Computed values

Calculations on ZnO (zinc monoxide) (I4/m) with SevenNet-0 (machine-learned potential) yield a formation energy of -1.39 eV per atom. When ZnO (hexagonal, P63mc) is measured, the formation enthalpy is -348 kJ/mol (293 K).
With BEEF-vdW, we obtain for ordered Pt₃Al₀.₇₅Ga₀.₂₅ (P4̄2m) (remark: doubtful: it includes the strain energy of another functional's geometry) a formation energy of -0.60 eV per atom.
Calculations on Sr₂Al₂O₅ (Ima2) with N12 (remark: doubtful: it includes the strain energy of another functional's geometry) yield a formation energy of -2.89 eV per atom.
With PET-OMAD-S (machine-learned potential), we obtain for Au₈Sn (I4/mmm) a formation energy of -0.03 eV per atom.